First-principles data

compound; symmetry; case; method; remark; result
baddeleyite (ZrO2); -; Hf interstitial migration, path: the lowest for long-range travel along one line, charge +4; HSE06; not checked against measurements; diffusion barrier 2.02 eV
ferroelectric orthorhombic HfO2; -; S interstitial migration, path: the lowest for long-range travel along one line, charge +2; HSE06; not checked against measurements; diffusion barrier 1.16 eV
NiSi; Pnma; Pd migration by the interstitial mechanism, axes b < a < c; r²SCAN; not checked against measurements; "Em along [010] 2.59 eV; Em in the (100) plane 2.64 eV; Em (3D) 2.73 eV; formation energy of the highest transition state for Pd migration, referenced to bulk Pd 3.37 eV; energy cost of the true interstitial over the most stable form, where it replaces a host atom on its site 1.71 eV; interstitial migration energy Em along a path that never takes a substitutional site 1.38 eV"
Ti2N; P42/mnm; Co diffusion by exchange with a vacancy, substitutional on the Ti site, paired with V_Ti; RPBE on r2SCAN geometries; "not checked against measurements; activation energies built on it missed their lab check"; "Em (3D) 2.23 eV; energy of the highest solute–vacancy exchange transition state above the lowest-energy solute–vacancy pair 1.72 eV"
V_Al on the Al-terminated D0_22 Al3Ti(101) surface; -; bulk-terminated, minimum-surface-energy termination; RPBE; "the same calculation in r2SCAN missed its lab check on pure metals' adatoms; uses lower magnetic states in which it wasn't relaxed"; "Em (∥ [010]) 0.63 eV; total activation energy of diffusion (E_form + E_mig) in the [010] direction, stoichiometric crystal at 300 °C 0.90 eV; migration energy perpendicular to [010] 0.69 eV; diffusion activation energy Q = E_f + Em across [010], stoichiometric crystal at 300 °C 0.96 eV"
alpha-quartz GeO2; -; V_{O}-mediated N_{O} diffusion, path: the lowest for long-range travel, charge -1; PBEsol; not checked against measurements; diffusion barrier 2.91 eV
AlNi; Pm-3m; Zr diffusion by exchange with a vacancy, substitutional on the Al site, paired with V_Al; optB86b-vdW on r2SCAN geometries; "not checked against measurements; an upper bound; activation energies built on it missed their lab check"; "Em (3D) 1.99 eV; energy of the highest solute–vacancy exchange transition state above the lowest-energy solute–vacancy pair 1.04 eV"
NbSi2; P6222; Nb_Si-V_Si pair; RPBE; "the same calculation in r2SCAN missed its lab check on diffusion in compounds; a lower path may exist"; "migration barrier perpendicular to the c axis 2.19 eV; Q⊥c (formation plus migration), stoichiometric crystal at 300 °C 6.21 eV"
Cu; Fm-3m; V_{Cu}-mediated Zr_{Cu} diffusion, path: the lowest for long-range travel; RPBE; -; diffusion barrier 0.69 eV
Co adatom on Si-terminated fluorite CoSi2(311); -; bulk-terminated, minimum-surface-energy termination; RPBE; "the same calculation in r2SCAN missed its lab check on pure metals' adatoms; its lowest form is Si vacancy plus Si adatom plus Co adatom; this ideal face wouldn't be stable in equilibrium"; "Em (∥ [0-11]) 1.35 eV; total activation energy of diffusion (E_form + E_mig) in the [0-11] direction, stoichiometric crystal at 300 °C 1.62 eV; energy barrier for migration parallel to [0-11] from the lowest metastable minimum on the path 1.17 eV; saddle-point energy Esp for jumps parallel to [0-11], measured from the unreconstructed defect 1.19 eV"
theta-TaN; P-6m2; B migration by the interstitial mechanism, path: the lowest for long-range travel within one plane; r²SCAN; not checked against measurements; diffusion barrier 0.54 eV
Ti5Si3; P63/mcm; Sn interstitial migration; r²SCAN; "not checked against measurements; a structure wasn't relaxed in its final electronic state"; "Em along [001] 2.94 eV; upper limit on the migration energy for diffusion in all three dimensions 5.72 eV; formation energy of the highest transition state for Sn migration, referenced to bulk Sn 3.97 eV; energy cost of the true interstitial over the most stable form, where it replaces a host atom on its site 1.25 eV; interstitial migration energy Em along a path that never takes a substitutional site 1.69 eV"
diffusion of the W vacancy along the (211) twin boundary in C11b WSi2; -; -; PBEsol; "not checked against measurements; may depend on the cell's width"; "activation energy for migration along [1-20] 3.70 eV; activation energy for migration along [21-5] 3.70 eV; lowest-direction migration energy relative to bulk -2.32 eV; migration barrier in the easiest direction minus the bulk's, plus the segregation energy -2.75 eV"
3C-SiC; F-43m; N migration by the vacancy mechanism, path: the lowest for long-range travel, on C's site, paired with a vacancy of C, charge +1; HSE06; not checked against measurements; diffusion barrier 4.06 eV
AlV2C; P63/mmc; Al vacancy hopping, native-atom diffusion, not impurity diffusion; HSE06 on r2SCAN geometries; "not checked against measurements; a hybrid on so coarse a k-mesh is unreliable in a metal; activation energies built on it missed their lab check"; Em in the (001) plane 0.75 eV
HfC; Fm-3m; Cu interstitial migration; optB86b-vdW on r2SCAN geometries; not checked against measurements; "Em (3D) 1.43 eV; formation energy of the highest transition state for Cu migration, referenced to bulk Cu 7.01 eV"
VN; P-6m2; Ru interstitial migration; HSE06 on r2SCAN geometries; "not checked against measurements; a lower path may be missing; a hybrid on so coarse a k-mesh is unreliable in a metal"; Em along [001] 1.21 eV
alpha-quartz SiO2; -; V_{O}-mediated N_{O} diffusion, path: the lowest for long-range travel along one line, charge -1; PBEsol; not checked against measurements; diffusion barrier 4.25 eV
TiSi2; Cmcm; point defect V_{Ti}; PBEsol; "the same calculation in r2SCAN missed its lab check on diffusion in compounds; a lower path may exist"; "Em (∥ a) 4.02 eV; Qa (E_f + Em), stoichiometric crystal at 300 °C 5.07 eV; migration energy along the b axis 6.83 eV; b-axis diffusion activation energy, E_f + Em, stoichiometric crystal at 300 °C 7.88 eV; migration energy Em (∥ c) 4.10 eV; defect formation energy plus migration barrier along the c axis, stoichiometric crystal at 300 °C 5.15 eV"
ScAl3; Pm-3m; Al vacancy hopping, native-atom diffusion, not impurity diffusion; PBEsol on r2SCAN geometries; "not checked against measurements; activation energies built on it missed their lab check"; Em (3D) 0.99 eV
ZrN; Fm-3m; Cu migration by the vacancy mechanism, on Zr's site, paired with a vacancy of Zr; PBEsol on r2SCAN geometries; "not checked against measurements; activation energies built on it missed their lab check"; "Em (3D) 3.11 eV; energy of the highest solute–vacancy exchange transition state above the lowest-energy solute–vacancy pair 3.11 eV"
2H-AlN; -; H interstitial migration, path: the lowest for long-range travel within one plane, charge +1; HSE06; not checked against measurements; diffusion barrier 0.91 eV
HfSi; Pnma; point defect Hf_{i}; r²SCAN; "this method missed its lab check on diffusion in compounds; its lowest form is Hf on Si's site plus Si interstitial; a lower path may exist"; "migration energy Em (∥ c) 1.76 eV; defect formation energy plus migration barrier along the c axis, stoichiometric crystal at 300 °C 9.79 eV; migration barrier along the c axis relative to the lowest metastable state on the path 0.36 eV"
VSi2; P6222; V vacancy; RPBE; "the same calculation in r2SCAN missed its lab check on diffusion in compounds; a lower path may exist; uses lower magnetic states in which it wasn't relaxed"; "migration barrier perpendicular to the c axis 4.51 eV; Q⊥c (formation plus migration), stoichiometric crystal at 300 °C 6.42 eV; migration energy Em (∥ c) 4.51 eV; defect formation energy plus migration barrier along the c axis, stoichiometric crystal at 300 °C 6.42 eV"